1. gas-phase ion-pair formation e⁻ + BMe2(NHtBu) → BMe(NHtBu)⁺ + CH3⁻ + e⁻: CCSD(T)//ωB97X-D3(BJ) (remark: not checked against measurements) E<sub>th</sub> (thermochemical, 0 K) 9.83 eV
2. gas-phase ion-pair formation e⁻ + LaCp2Br → LaCp2⁺ + Br⁻ + e⁻: r2SCAN-D4//ωB97X-D3(BJ) (remark: not checked against measurements) E<sub>th</sub> (thermochemical, 0 K) 6.10 eV
3. gas-phase dissociative ionization e⁻ + NbF4(OiPr) → NbF4 + OiPr⁺ (rearranged) + 2 e⁻: PBE0-D3(BJ)//ωB97X-D3(BJ) (remark: not checked against measurements) E<sub>th</sub> (thermochemical, 0 K) 9.55 eV
4. the gas-phase dissociative electron attachment e⁻ + SbMe2(tBu) → SbMe2 + tBu⁻: r2SCAN-D4//ωB97X-D3(BJ) (remark: not checked against measurements) E<sub>th</sub> (thermochemical, 0 K) 2.09 eV
5. gas-phase dissociative electron attachment e⁻ + ScCl2(OSiMe3) → ScCl(OSiMe3) + Cl⁻: ωB97M-V//ωB97X-D3(BJ) (remark: not checked against measurements) E<sub>th</sub> (thermochemical, 0 K) 1.66 eV
6. gas-phase ion-pair formation e⁻ + CrO2(OH)(OiPr) → CrO(OH)(OiPr)⁺ + O⁻ + e⁻: PBE0-D3(BJ)//ωB97X-D3(BJ) (remark: not checked against measurements; the double hybrid and the other functionals disagree) E<sub>th</sub> (thermochemical, 0 K) 11.35 eV
7. the gas-phase dissociative ionization e⁻ + IrCp(vtms) → IrCp⁺ + SiMe3(vinyl) + 2 e⁻, vtms: vinyltrimethylsilane: B2GP-PLYP-D3(BJ)//ωB97X-D3(BJ) (remark: not checked against measurements) E<sub>th</sub> (thermochemical, 0 K) 10.10 eV
8. gas-phase ion-pair formation e⁻ + Sc(NH2)(OiPr)2 → Sc(OiPr)2⁺ + NH2⁻ + e⁻: ωB97M-V//ωB97X-D3(BJ) (remark: not checked against measurements) E<sub>th</sub> (thermochemical, 0 K) 9.10 eV
9. the gas-phase dissociative ionization e⁻ + CoCp(CO)(OH2) → CoCp(OH2) + CO⁺ + 2 e⁻: B2GP-PLYP-D3(BJ)//ωB97X-D3(BJ) (remark: not checked against measurements; a ground state's spin is unsure; spin-contaminated) E<sub>th</sub> (thermochemical, 0 K) 14.94 eV
10. gas-phase negative ion formation via e⁻ + WF<sub>5</sub>(NiPr<sub>2</sub>) → WF<sub>4</sub>(NiPr<sub>2</sub>)⁻ + F: B2GP-PLYP-D3(BJ)//ωB97X-D3(BJ) (remark: not checked against measurements) E<sub>th</sub> (thermochemical, 0 K) 3.14 eV
11. gas-phase dissociative electron attachment e⁻ + Ta(CH2SiMe3)Cl4 → TaCl4 + CH2SiMe3⁻: r2SCAN-D4//ωB97X-D3(BJ) (remark: not checked against measurements) E<sub>th</sub> (thermochemical, 0 K) 1.81 eV
12. process e⁻ + Co(CO)(NO)(N<sub>2</sub>) → Co(CO)(N<sub>2</sub>) + NO⁻ (dissociative attachment, gas phase): CCSD(T)//ωB97X-D3(BJ) (remark: not checked against measurements; some of this molecule's thresholds have a large triples correction) E<sub>th</sub> (thermochemical, 0 K) 1.59 eV
13. gas-phase dissociative electron attachment e⁻ + SiF3(iPr-amd) → SiF3 + iPr-amd⁻, iPr-amd: N,N'-diisopropylacetamidinato: r2SCAN-D4//ωB97X-D3(BJ) (remark: not checked against measurements) E<sub>th</sub> (thermochemical, 0 K) 2.68 eV
14. gas-phase dissociative ionization e⁻ + SiI(NMe2) → SiI + NMe2⁺ (rearranged) + 2 e⁻: CCSD(T)//ωB97X-D3(BJ) (remark: not checked against measurements) E<sub>th</sub> (thermochemical, 0 K) 9.67 eV
15. gas-phase ion-pair formation e⁻ + P(NH2)(OtBu)2 → P(NH2)(OtBu)⁺ + OtBu⁻ + e⁻: B2GP-PLYP-D3(BJ)//ωB97X-D3(BJ) (remark: not checked against measurements) E<sub>th</sub> (thermochemical, 0 K) 7.86 eV
16. gas-phase ion-pair formation e⁻ + Mg(iPr)2 → Mg(iPr)⁻ + iPr⁺ + e⁻: r2SCAN-D4//ωB97X-D3(BJ) (remark: not checked against measurements) E<sub>th</sub> (thermochemical, 0 K) 8.35 eV
17. the gas-phase dissociative electron attachment e⁻ + CrO2(OiPr)2 → CrO2(OiPr)⁻ + OiPr: PBE0-D3(BJ)//ωB97X-D3(BJ) (remark: not checked against measurements; the double hybrid and the other functionals disagree) E<sub>th</sub> (thermochemical, 0 K) 0.40 eV
18. gas-phase dissociative ionization e⁻ + SeMe(NiPr2) → Se(NiPr2)⁺ + CH3 + 2 e⁻: B2GP-PLYP-D3(BJ)//ωB97X-D3(BJ) (remark: not checked against measurements) E<sub>th</sub> (thermochemical, 0 K) 9.22 eV
19. gas-phase dissociative ionization e⁻ + ZrH(iPr)3 → ZrH(iPr)2⁺ (rearranged) + iPr + 2 e⁻: B2GP-PLYP-D3(BJ)//ωB97X-D3(BJ) (remark: not checked against measurements) E<sub>th</sub> (thermochemical, 0 K) 7.97 eV
20. gas-phase dissociative ionization e⁻ + Mg(tBu)2 → Mg(tBu) + tBu⁺ + 2 e⁻: r2SCAN-D4//ωB97X-D3(BJ) (remark: not checked against measurements) E<sub>th</sub> (thermochemical, 0 K) 8.35 eV
21. gas-phase dissociative ionization e⁻ + TeCl(OSiMe3) → Te(OSiMe3) + Cl⁺ + 2 e⁻: CCSD(T)//ωB97X-D3(BJ) (remark: not checked against measurements) E<sub>th</sub> (thermochemical, 0 K) 15.59 eV
22. the gas-phase ion-pair formation e⁻ + Mg(OH)(Me-amd) → Mg(Me-amd)⁺ + OH⁻ + e⁻, Me-amd: N,N'-dimethylacetamidinato: r2SCAN-D4//ωB97X-D3(BJ) (remark: not checked against measurements) E<sub>th</sub> (thermochemical, 0 K) 8.97 eV
23. gas-phase dissociative electron attachment e⁻ + Mg(EtCp)(NH2) → Mg(NH2)⁻ + EtCp: PBE0-D3(BJ)//ωB97X-D3(BJ) (remark: not checked against measurements) E<sub>th</sub> (thermochemical, 0 K) 2.36 eV
24. gas-phase ion-pair formation e⁻ + CoCp(SMe2) → CoCp⁻ + Me2S⁺ + e⁻: B2GP-PLYP-D3(BJ)//ωB97X-D3(BJ) (remark: not checked against measurements; a structure keeps a stray imaginary mode) E<sub>th</sub> (thermochemical, 0 K) 9.27 eV